First-principles data

Task: estimate the DFT-HSE06 result for SrGeN2 (I-42d).
Answer: ε$_{inf}$ 5.03, refr. index 2.24, refractive index anisotropy (Δn) 0.100, normal-incidence reflectance below the band gap 0.147 and electronic part of the polarisability (α$_{el}$) 7.84 Å³ per formula unit

Q: What does DFT-r2SCAN give for Ba2CaO3 (P-3m1)?
A: The ε$_{inf}$ is 3.87, the ionic part of the relative permittivity is 31.5, the refr. index is 1.97, the refractive index anisotropy (Δn) is 0.002, the normal-incidence reflectance below the band gap is 0.106 and the electronic part of the polarisability (α$_{el}$) is 13.0 Å³ per formula unit.

Task: estimate the r2SCAN+U result for Rb$_2$NiF$_6$ (Fm$\bar{3}$m).
Answer: ε$_{inf}$ 2.24, ionic part of the relative permittivity 2.33, refr. index 1.50, refractive index anisotropy (Δn) 0.000, normal-incidence reflectance below the band gap 0.040 and electronic part of the polarisability (α$_{el}$) 10.4 Å³ per formula unit

Task: estimate the DFT-HSE06 result for SrV$_2$O$_2$F$_8$ (C2/m).
Answer: ε$_{inf}$ 2.33, refr. index 1.53, refractive index anisotropy (Δn) 0.041, normal-incidence reflectance below the band gap 0.044 and electronic part of the polarisability (α$_{el}$) 13.6 Å³ per formula unit

Q: What does r2SCAN and r2SCAN+rVV10 give for CsTaI6 (C2/c)?
A: The ε$_{inf}$ is 6.12, the ionic part of the relative permittivity is 6.04, the refr. index is 2.47, the refractive index anisotropy (Δn) is 0.175, the normal-incidence reflectance below the band gap is 0.180 and the electronic part of the polarisability (α$_{el}$) is 48.7 Å³ per formula unit.

Q: What does DFT-HSE06 give for kagome-staircase Mn$_3$V$_2$O$_8$?
A: The ε$_{inf}$ is 4.64, the refr. index is 2.15, the refractive index anisotropy (Δn) is 0.043, the normal-incidence reflectance below the band gap is 0.134 and the electronic part of the polarisability (α$_{el}$) is 20.2 Å³ per formula unit.

Task: estimate the DFT-HSE06 result for BaTeO4 (P21/c).
Answer: ε$_{inf}$ 3.08, refr. index 1.75, refractive index anisotropy (Δn) 0.082, normal-incidence reflectance below the band gap 0.075 and electronic part of the polarisability (α$_{el}$) 9.94 Å³ per formula unit

Q: What does DFT-r2SCAN give for LaRh(BO$_3$)$_2$ (R$\bar{3}$)?
A: The ε$_{inf}$ is 4.35, the ionic part of the relative permittivity is 8.76, the refr. index is 2.09, the refractive index anisotropy (Δn) is 0.195, the normal-incidence reflectance below the band gap is 0.124 and the electronic part of the polarisability (α$_{el}$) is 14.3 Å³ per formula unit.

Task: estimate the r2SCAN+U and HSE06 result for Pb$_3$Mn$_5$V$_2$O$_{16}$ (P$\bar{3}$m1) (remark: has imaginary modes).
Answer: ε$_{inf}$ 6.03, refr. index 2.46, refractive index anisotropy (Δn) 0.146, normal-incidence reflectance below the band gap 0.178, electronic part of the polarisability (α$_{el}$) 48.5 Å³ per formula unit and largest ω$_{LO}$ among the polar modes 948 cm-1

Q: What does r2SCAN and r2SCAN+rVV10 give for KZnSb (P-6m2)?
A: The ε$_{inf}$ is 9.21, the ionic part of the relative permittivity is 3.01, the refr. index is 3.04, the refractive index anisotropy (Δn) is 1.375, the normal-incidence reflectance below the band gap is 0.254 and the electronic part of the polarisability (α$_{el}$) is 16.1 Å³ per formula unit.

Task: estimate the r2SCAN and r2SCAN+rVV10 result for orthorhombic SiSe2 (Ibam).
Answer: ε$_{inf}$ 4.82, ionic part of the relative permittivity 1.23, refr. index 2.20, refractive index anisotropy (Δn) 0.457, normal-incidence reflectance below the band gap 0.140 and electronic part of the polarisability (α$_{el}$) 11.2 Å³ per formula unit

Q: What does DFT-r2SCAN give for Lu3CuO6 (P-1)?
A: The ε$_{inf}$ is 5.92, the ionic part of the relative permittivity is 10.4, the refr. index is 2.43, the refractive index anisotropy (Δn) is 0.582, the normal-incidence reflectance below the band gap is 0.174 and the electronic part of the polarisability (α$_{el}$) is 18.1 Å³ per formula unit.

Task: estimate the DFT-HSE06 result for Ba$_4$Lu$_6$O$_{13}$ (Iba2).
Answer: ε$_{inf}$ 3.66, refr. index 1.91, refractive index anisotropy (Δn) 0.022, normal-incidence reflectance below the band gap 0.098 and electronic part of the polarisability (α$_{el}$) 42.7 Å³ per formula unit

Q: What does PBEsol+U give for TaNb$_3$(PO$_4$)$_6$ (R3) (remark: has imaginary modes)?
A: The ε$_{inf}$ is 3.52, the refr. index is 1.88, the refractive index anisotropy (Δn) is 0.023, the normal-incidence reflectance below the band gap is 0.093, the electronic part of the polarisability (α$_{el}$) is 53.8 Å³ per formula unit and the largest ω$_{LO}$ among the polar modes is 1227 cm-1.

Q: What does DFT-HSE06 give for Na$_2$ZnSiO$_4$ (Pna2$_1$)?
A: The ε$_{inf}$ is 2.53, the refr. index is 1.59, the refractive index anisotropy (Δn) is 0.013, the normal-incidence reflectance below the band gap is 0.052 and the electronic part of the polarisability (α$_{el}$) is 8.08 Å³ per formula unit.

Task: estimate the DFT-HSE06 result for Na$_2$S$_2$O$_3$ (P2$_1$/c).
Answer: ε$_{inf}$ 2.54, refr. index 1.59, refractive index anisotropy (Δn) 0.069, normal-incidence reflectance below the band gap 0.053 and electronic part of the polarisability (α$_{el}$) 8.83 Å³ per formula unit

Experimentally, K3B6O10Cl (R3m) has a size of the birefringence of 0.0464 (single crystal, at 1064 nm, minimum deviation).
Task: estimate the DFT-r2SCAN result for K$_3$B$_6$O$_{10}$Cl (R3m).
Answer: ε$_{inf}$ 2.41, ionic part of the relative permittivity 3.07, refr. index 1.55, refractive index anisotropy (Δn) 0.047, normal-incidence reflectance below the band gap 0.047 and electronic part of the polarisability (α$_{el}$) 19.8 Å³ per formula unit

Task: estimate the DFT-HSE06 result for TiTa$_2$O$_6$ (P4$_2$/mnm).
Answer: ε$_{inf}$ 7.93, refr. index 2.82, refractive index anisotropy (Δn) 0.748, normal-incidence reflectance below the band gap 0.227 and electronic part of the polarisability (α$_{el}$) 17.7 Å³ per formula unit

Task: estimate the r2SCAN+U and HSE06 result for VOF (Pmn2$_1$) (remark: has imaginary modes).
Answer: ε$_{inf}$ 4.13, refr. index 2.03, refractive index anisotropy (Δn) 0.169, normal-incidence reflectance below the band gap 0.116, electronic part of the polarisability (α$_{el}$) 4.02 Å³ per formula unit and largest ω$_{LO}$ among the polar modes 792 cm-1

Q: What does r2SCAN+U and HSE06 give for CaMg$_{14}$CrO$_{16}$ (Pmmm)?
A: The ε$_{inf}$ is 3.16, the ionic part of the relative permittivity is 8.12, the refr. index is 1.78, the refractive index anisotropy (Δn) is 0.018, the normal-incidence reflectance below the band gap is 0.078 and the electronic part of the polarisability (α$_{el}$) is 31.1 Å³ per formula unit.

Q: What does DFT-r2SCAN give for KY(SeO$_3$)$_2$ (Pnma)?
A: The ε$_{inf}$ is 2.96, the ionic part of the relative permittivity is 5.54, the refr. index is 1.72, the refractive index anisotropy (Δn) is 0.105, the normal-incidence reflectance below the band gap is 0.070 and the electronic part of the polarisability (α$_{el}$) is 15.8 Å³ per formula unit.

Task: estimate the DFT-HSE06 result for BaRh$_2$(P$_2$O$_7$)$_2$ (P$\bar{1}$).
Answer: ε$_{inf}$ 3.17, refr. index 1.78, refractive index anisotropy (Δn) 0.077, normal-incidence reflectance below the band gap 0.079 and electronic part of the polarisability (α$_{el}$) 27.8 Å³ per formula unit

Task: estimate the r2SCAN+U and HSE06 result for Ba$_2$LaFeO$_6$ (Fm$\bar{3}$m).
Answer: ε$_{inf}$ 5.99, ionic part of the relative permittivity 22.8, refr. index 2.45, refractive index anisotropy (Δn) 0.000, normal-incidence reflectance below the band gap 0.176 and electronic part of the polarisability (α$_{el}$) 22.1 Å³ per formula unit

Q: What does r2SCAN+U and HSE06 give for AgNi$_2$RuO$_6$ (R3)?
A: The ε$_{inf}$ is 17.7, the ionic part of the relative permittivity is 9.95, the refr. index is 4.21, the refractive index anisotropy (Δn) is 0.037, the normal-incidence reflectance below the band gap is 0.380 and the electronic part of the polarisability (α$_{el}$) is 21.6 Å³ per formula unit.

Q: What does r2SCAN and r2SCAN+rVV10 give for Cs2Mg(SCN)4·2H2O (C2/c)?
A: The ε$_{inf}$ is 2.88, the ionic part of the relative permittivity is 2.65, the refr. index is 1.70, the refractive index anisotropy (Δn) is 0.175, the normal-incidence reflectance below the band gap is 0.067 and the electronic part of the polarisability (α$_{el}$) is 33.0 Å³ per formula unit.

Q: What does DFT-HSE06 give for LuAl$_3$C$_3$ (P6$_3$/mmc)?
A: The ε$_{inf}$ is 9.02, the refr. index is 3.00, the refractive index anisotropy (Δn) is 0.150, the normal-incidence reflectance below the band gap is 0.251 and the electronic part of the polarisability (α$_{el}$) is 14.7 Å³ per formula unit.

Task: estimate the DFT-r2SCAN result for K2NaTlF6 (Fm-3m) (remark: has imaginary modes).
Answer: ε$_{inf}$ 2.10, refr. index 1.45, refractive index anisotropy (Δn) 0.000, normal-incidence reflectance below the band gap 0.034, electronic part of the polarisability (α$_{el}$) 10.5 Å³ per formula unit and largest ω$_{LO}$ among the polar modes 503 cm-1

Q: What does r2SCAN and r2SCAN+rVV10 give for In$_5$As$_3$Se$_3$ (Pmm2)?
A: The ε$_{inf}$ is 9.13, the ionic part of the relative permittivity is 4.06, the refr. index is 3.02, the refractive index anisotropy (Δn) is 0.087, the normal-incidence reflectance below the band gap is 0.253 and the electronic part of the polarisability (α$_{el}$) is 55.7 Å³ per formula unit.

Task: estimate the DFT-r2SCAN result for CdVO3Cl (Pnma).
Answer: ε$_{inf}$ 4.00, ionic part of the relative permittivity 7.26, refr. index 2.00, refractive index anisotropy (Δn) 0.127, normal-incidence reflectance below the band gap 0.111 and electronic part of the polarisability (α$_{el}$) 11.8 Å³ per formula unit

Q: What does DFT-HSE06 give for BaLaMgTaO$_6$ (F$\bar{4}$3m)?
A: The ε$_{inf}$ is 4.24, the refr. index is 2.06, the refractive index anisotropy (Δn) is 0.000, the normal-incidence reflectance below the band gap is 0.120 and the electronic part of the polarisability (α$_{el}$) is 16.2 Å³ per formula unit.

Q: What does DFT-HSE06 give for Ca$_2$YVO$_6$ (P2$_1$/c)?
A: The ε$_{inf}$ is 4.80, the refr. index is 2.19, the refractive index anisotropy (Δn) is 0.039, the normal-incidence reflectance below the band gap is 0.139 and the electronic part of the polarisability (α$_{el}$) is 16.4 Å³ per formula unit.

Task: estimate the DFT-r2SCAN result for NaZn(CO$_3$)(OH) (Pc).
Answer: ε$_{inf}$ 2.58, ionic part of the relative permittivity 5.03, refr. index 1.61, refractive index anisotropy (Δn) 0.105, normal-incidence reflectance below the band gap 0.054 and electronic part of the polarisability (α$_{el}$) 6.90 Å³ per formula unit